First-principles data

## BiScSb2Te6, Pb substituting for Sb (site 1 of 2) in a sheet, 1 in 4
PBEsol results
remark: doubtful: the moment doesn't fit the electron count, so bands are partly filled on this k-mesh
M_tot per cell: 0.664 Bohr magnetons
largest local spin magnetic moment μ_spin: 0.046 Bohr magnetons

## hexagonal Fe3Re [No. 194]
PET-OMat-S (machine-learned potential) results
atomic volume: 11.5 Å^3/atom

## ScGaAl2N4 [Pm], Zn substituting for Ga, 1 in 4
LDA+U results
M_tot per cell: 0.999 Bohr magnetons
largest local spin magnetic moment μ_spin: 0.138 Bohr magnetons

## rhombohedral PdCo [No. 166], (10-10) slab, 4.6 Å film
PBE results
remark: doubtful: it includes the strain energy of another functional's geometry
surface energy: 1.85 J m⁻²

## monoclinic In4PAs2Sb [No. 6], neutral Sb interstitial, 32-atom cell, from the pure elements
MACE-MPA-0 (machine-learned potential) results
defect formation enthalpy ΔH_f: 2.31 eV

## hexagonal tungsten mononitride [No. 186], (10-10) slab, 10.0 Å film
WC results
E_vac − E_F: 5.02 eV
observed: WN (phase not stated): work function 5 eV

## indium antimonide, (110)-cut slab, about 9 Å thick, with P for the outermost Sb
r2SCAN results
calculated band gap E_g: 0.76 eV

## monoclinic dysprosium tantalate [No. 13]
PBEsol results
remark: not the ground state
largest local spin magnetic moment μ_spin: 4.853 Bohr magnetons

## tetragonal PtCoSi4 [No. 123]
LDA results
remark: doubtful: it includes the strain energy of another functional's geometry
formation energy from the elements: -0.57 eV per atom

## trigonal GaInSe2 [No. 156], Fe substituting for Ga (site 1 of 2), 1 in 8
TASK results
M_tot per cell: 5 Bohr magnetons
largest local spin magnetic moment μ_spin: 3.726 Bohr magnetons

## rhombohedral Fe7Nb6 [No. 166]
PBEsol results
near-Fermi-level density of states (DOS, window half-width ≈ 0.4 eV): 1.194 states/eV per atom
spin polarisation near the Fermi level: -6.80 %
largest local spin magnetic moment μ_spin: 1.239 Bohr magnetons

## niobium
PBEsol results
near-Fermi-level density of states (DOS, window half-width ≈ 0.4 eV): 1.384 states/eV per atom